Simulation summary

r2SCAN gives ScNb$_{2}$Ga$_{4}$ (I4/mmm) an optical absorption per unit volume of a small spherical particle in water between 400 and 700 nm of 12 μm²/μm³ and an optical absorption per unit volume of a small spherical particle in water between 700 and 1350 nm of 5.7 μm²/μm³.
r2SCAN gives CaAgIn$_{6}$ (P4/mmm) an optical absorption per unit volume of a small spherical particle in water between 400 and 700 nm of 11 μm²/μm³ and an optical absorption per unit volume of a small spherical particle in water between 700 and 1350 nm of 3.3 μm²/μm³.